DFT (r2SCAN) run on KZr2Nb2Ge2O (space group No. 129) finished: ρ = 6.23 g/cm³, cohesive energy of the solid = 5.59 eV atom⁻¹, electronic DOS g(EF) = 0.352 per eV per atom
r2SCAN+rVV10 run on In3Bi (space group No. 122) finished: ρ = 8.09 g/cm³, decomposition energy ΔEd (compound minus competing phases) = 44 meV atom⁻¹, cohesive energy of the solid = 2.58 eV atom⁻¹, electronic DOS g(EF) = 0.49 per eV per atom
DFT (r2SCAN) run on AgBiO3 (space group No. 34) finished: ρ = 7.89 g/cm³, decomposition energy ΔEd (compound minus competing phases) = 134 meV atom⁻¹, cohesive energy of the solid = 3.30 eV atom⁻¹ [measured: AgBiO3 (ilmenite-type, R-3): density 8.18 g/cm³ (296 K, from unit cell, neutron powder diffraction)]
DFT (r2SCAN) run on 4H-SrMnO3 (space group P63/mmc) finished: ρ = 5.46 g/cm³, decomposition energy ΔEd (compound minus competing phases) = -33 meV atom⁻¹, cohesive energy of the solid = 5.33 eV atom⁻¹